Simulation summary

1. tetragonal Mo5Ti25N29 (P4/m), V_N^{0}, N-rich chemical potentials: DFT-r2SCAN formation energy 1.8 eV
2. 2H-WS2, V_S^{0}, S-rich chemical potentials: DFT-r2SCAN formation energy 3.1 eV
3. hexagonal WTiMgBa3O9 (P6_3mc), V_O^{0}, O-rich chemical potentials: DFT-r2SCAN formation energy 5.6 eV
4. triclinic Hf6YbO10N2 (P1), V_N^{0}, N-rich chemical potentials: DFT-r2SCAN formation energy 4.1 eV
5. SrNiO3 (C2/m), neutral O vacancy, O-rich: r2SCAN+U formation energy 0.2 eV
6. triclinic Al2Fe3Si3 (P-1), V_Fe^{0}, Fe-rich chemical potentials: DFT-r2SCAN formation energy 1.8 eV
7. orthorhombic Co2N (Pnnm), V_N^{0}, N-rich chemical potentials: DFT-r2SCAN formation energy 0.4 eV
8. tetragonal Pt2FeW (P4/mmm), V_Fe^{0}, Fe-rich chemical potentials: DFT-r2SCAN formation energy 1.6 eV
9. SrLaBiTe (F-43m), neutral Te vacancy, Te-rich: r2SCAN+rVV10 formation energy 4.3 eV
10. PbSn3O8 (P2/m), neutral O vacancy, O-rich: r2SCAN+rVV10 formation energy 2.7 eV
11. hexagonal Pt3AgCsSe4 (P6/mmm), V_Ag^{0}, Ag-rich chemical potentials: r2SCAN+rVV10 formation energy -0.1 eV
12. monoclinic AlMgLiS3 (Cc), V_Mg^{0}, Mg-rich chemical potentials: DFT-r2SCAN formation energy 6.3 eV
13. orthorhombic InSc2O (Cmcm), V_In^{0}, In-rich chemical potentials: DFT-r2SCAN formation energy 2.4 eV
14. hexagonal Ru7Ta (P-6m2), V_Ta^{0}, Ta-rich chemical potentials: DFT-r2SCAN formation energy 4.0 eV
15. Be5TiN4 (Pmma), neutral N vacancy, N-rich: DFT-r2SCAN formation energy 4.9 eV
16. rhombohedral PaNF (R-3m), V_N^{0}, N-rich chemical potentials: DFT-r2SCAN formation energy 4.7 eV
17. half-Heusler PtScSb, V_Sc^{0}, Sc-rich chemical potentials: DFT-r2SCAN formation energy 3.6 eV
18. monoclinic Pb6S5 (C2/m), V_S^{0}, S-rich chemical potentials: r2SCAN+rVV10 formation energy 2.1 eV
19. ScZrN2 (R-3m), neutral N vacancy, N-rich: DFT-r2SCAN formation energy 4.2 eV
20. hexagonal IrNiBa2O6 (P-6m2), V_O^{0}, O-rich chemical potentials: r2SCAN+U formation energy 1.4 eV
21. orthorhombic Sc2LaO4 (Cmcm), V_O^{0}, O-rich chemical potentials: DFT-r2SCAN formation energy 6.7 eV
22. Ca4Zn2As2Te3 (P-3m1), neutral Te vacancy, Te-rich: r2SCAN+rVV10 formation energy 3.6 eV
23. cubic Be3LaN3 (Pm-3n), V_N^{0}, N-rich chemical potentials: DFT-r2SCAN formation energy 4.2 eV
24. B3C3N2 (P-6m2), neutral N vacancy, N-rich: DFT-r2SCAN formation energy 6.9 eV